rev-vdW-DF2 predicts that the reaction Ir(MeCp)(cod)* → Ir(cod)* + (MeCp)* on Ir(211) (cod: 1,5-cyclooctadiene) (remark: this method missed its lab check; an adsorbate's ring lies on the surface, and has nearly left its metal) has an activation barrier from the adsorbed reactant of 0.29 eV.
optB88-vdW//rev-vdW-DF2 gives bond cleavage in HCOOH* yielding HCOO* and H* on the (211) facet of Rh after preadsorption of 1.7 C5H4Et per nm² (surface cell area 1.78 nm²) (remark: the same calculation in rev-vdW-DF2 missed its lab check on clean surfaces' barriers) an activation barrier from the adsorbed reactant of 0.25 eV and a reverse activation barrier from the separately adsorbed products of 1.16 eV.